DFT results

Ag₂HgO₄ [I4₁/a, no. 88], neutral O interstitial, 28-site supercell by HSE06 => calculated widest gap near the Fermi level 1.823 eV, calculated gap between filled and empty levels 1.823 eV
Ag₂Ga₂GeO₆ [C2/m, no. 12] by r2SCAN => density 6.228 g/cm³, mean distance to the nearest neighbour 1.955 Å, lattice constant a 5.088 Å, lattice constant b 8.830 Å, lattice constant c 6.351 Å, β of the conventional cell 101.7 °
Mo₃Ru₅ [P6̄m2, no. 187] by PBEsol => calculated band gap 0.00 eV
ordered In₀.₇₅Al₀.₂₅P₀.₇₅As₀.₂₅ [Cm, no. 8] by HSE12 => calculated widest gap near the Fermi level 1.949 eV, calculated gap between filled and empty levels 1.949 eV